Calculated properties

crystal, space group, functional, result
Cr2 Mn3 O24 P6 Ti1, P1, r2SCAN+U, formation energy -2.42 eV per atom
KGe, I41/acd, DFT (r2SCAN), formation energy -0.28 eV per atom
Bi1 Ga2 Hf5, I4/mcm, DFT (r2SCAN), Bi 6s orbital occupancy per atom 1.5; occupied Bi 6s band centre relative to EF -12.15 eV; Bi 6p orbital occupancy per atom 3.5; occupied Bi 6p band centre relative to EF -3.86 eV
Cu1 Ni3 Pd1, C2/m, DFT (r2SCAN), site-projected magnetic moment of Pd 0.17 μ_B